Compound; Space group; System; Theory; Remark; Result
TiHfSiGe; Pmm2; -; DFT-LDA; -; mean density of states in a window of roughly ±0.2 eV centred on EF 0.539 states/eV per atom
CsCl-type indium monotelluride; -; -; GGA-PBE; doubtful; "mean density of states in a window of roughly ±0.2 eV centred on EF 0.591 states/eV per atom; mean carrier speed at the Fermi energy 7.534 10⁵ m/s"
γ′-Fe3PdN; -; biaxially strained by -1.5% in the (001) plane; GGA-PBEsol; -; "mean density of states in a window of roughly ±0.2 eV centred on EF 0.941 states/eV per atom; degree of spin polarisation around EF -48.41 %; largest on-site spin moment 2.546 μ_B; mean in-plane normal stress in the tension-positive convention -6.320 GPa"
intermetallic WNb; Cmmm, orthorhombic; -; GGA-PBEsol; -; "mean density of states in a window of roughly ±0.2 eV centred on EF 0.607 states/eV per atom; mean carrier speed at the Fermi energy 7.685 10⁵ m/s; Voigt–Reuss–Hill shear modulus 88.28 GPa; aggregate Young's modulus Y (VRH) 237.1 GPa; Hill-averaged Poisson ratio 0.343; longitudinal acoustic velocity (polycrystalline average) 5.139 km/s"
TaCo2Ni; Pmm2; -; RPBE; -; "mean density of states in a window of roughly ±0.2 eV centred on EF 0.827 states/eV per atom; mean carrier speed at the Fermi energy 2.759 10⁵ m/s; degree of spin polarisation around EF -41.39 %; largest on-site spin moment 1.419 μ_B"
Pt2CuAl6; P-3m1; at 4 GPa; DFT-LDA; -; mean density of states in a window of roughly ±0.2 eV centred on EF 0.334 states/eV per atom
potassium hexachloromolybdate(IV); Fm-3m, cubic; -; DFT-LDA; -; "mean density of states in a window of roughly ±0.2 eV centred on EF 0.471 states/eV per atom; degree of spin polarisation around EF 99.35 %; largest on-site spin moment 1.530 μ_B"
intermetallic WRe; Cmmm, orthorhombic; -; GGA-PBE; -; "mean density of states in a window of roughly ±0.2 eV centred on EF 0.850 states/eV per atom; mean carrier speed at the Fermi energy 6.783 10⁵ m/s; Voigt–Reuss–Hill shear modulus 139.7 GPa; aggregate Young's modulus Y (VRH) 367.5 GPa; Hill-averaged Poisson ratio 0.315; longitudinal acoustic velocity (polycrystalline average) 5.117 km/s"
manganese metal; Fm-3m, cubic; -; PBE+SOC; doubtful; "mean density of states in a window of roughly ±0.2 eV centred on EF 1.485 states/eV per atom; mean carrier speed at the Fermi energy 3.913 10⁵ m/s"
intermetallic Ru2Co2Ni; R3m, rhombohedral; lattice fixed to that of Fe2Co2Ni; r2SCAN meta-GGA; -; "mean density of states in a window of roughly ±0.2 eV centred on EF 0.986 states/eV per atom; degree of spin polarisation around EF -24.67 %; largest on-site spin moment 1.858 μ_B"
SiGa; I-4m2, tetragonal; lattice fixed to that of SiSn; LAK; -; "mean density of states in a window of roughly ±0.2 eV centred on EF 0.510 states/eV per atom; mean carrier speed at the Fermi energy 9.657 10⁵ m/s"
NaAsTe2; P4/mbm, tetragonal; under an applied pressure of 4.5 GPa; GGA-PBEsol; -; mean density of states in a window of roughly ±0.2 eV centred on EF 0.521 states/eV per atom
Hf3ZrCN3; Pmm2, orthorhombic; biaxially strained by -2% in the (001) plane; LAK; -; mean density of states in a window of roughly ±0.2 eV centred on EF 0.257 states/eV per atom
intermetallic Ag4AuCuSn2; Amm2, orthorhombic; -; DFT-LDA; -; mean density of states in a window of roughly ±0.2 eV centred on EF 0.257 states/eV per atom
WTe2; -; sheet; DFT-LDA; -; mean density of states in a window of roughly ±0.2 eV centred on EF 0.172 states/eV per atom
hafnium vanadium nitride (HfV4N5); Immm, orthorhombic; -; DFT-LDA; -; mean density of states in a window of roughly ±0.2 eV centred on EF 0.677 states/eV per atom